- rhombohedral I3RhTe6 (R-3c, #167), Ir substituting for Rh, 1 of 4 replaced: HSE06 hybrid DFT theoretical maximum bandgap in the neighbourhood of the Fermi energy 1.492 eV, theoretical occupied-unoccupied gap 1.492 eV
- monoclinic O4TiW (P21, #4): r²SCAN+rVV10 theoretical maximum bandgap in the neighbourhood of the Fermi energy 2.149 eV, theoretical occupied-unoccupied gap 0.128 eV
- CsAuCdTe2 (C2/m), Sb substituting for Te, 1 in 12: GGA-PBEsol (remark: doubtful: the cells may differ in a second way, such as a distortion that only some of them made, so their differences needn't come from the stated change) theoretical maximum bandgap in the neighbourhood of the Fermi energy 0.924 eV
- La3BiO7 (Cmcm), Ba substituting for La (7-fold site), 1 in 12: HSE06 hybrid DFT theoretical maximum bandgap in the neighbourhood of the Fermi energy 1.813 eV, theoretical occupied-unoccupied gap 1.813 eV, total magnetic moment per cell 1 μ_B, largest on-site spin moment 0.854 μ_B
- monoclinic Cu2O10P2U (C2/m, #12), neutral vacancy on the O sublattice (site 1 of 4), 30-atom supercell: HSE06 hybrid DFT (remark: doubtful) theoretical maximum bandgap in the neighbourhood of the Fermi energy 1.002 eV
- Ba3Mg2Cu2Sb4 (P-3m1), Bi substituting for Sb (4-fold site), 1 in 16: HSE06 hybrid DFT theoretical maximum bandgap in the neighbourhood of the Fermi energy 0.746 eV, theoretical occupied-unoccupied gap 0.746 eV
- trigonal AlInN6Sc4 (P3m1, #156), Hg substituting for In, 1 of 4 replaced: HSE06 hybrid DFT theoretical maximum bandgap in the neighbourhood of the Fermi energy 1.516 eV, theoretical occupied-unoccupied gap 0.000 eV
- CaC2-type barium peroxide, Zr substituting for Ba, 1 of 16 replaced: GGA-PBEsol (remark: doubtful: the cells may differ in a second way, such as a distortion that only some of them made, so their differences needn't come from the stated change) theoretical maximum bandgap in the neighbourhood of the Fermi energy 2.490 eV, theoretical occupied-unoccupied gap 2.490 eV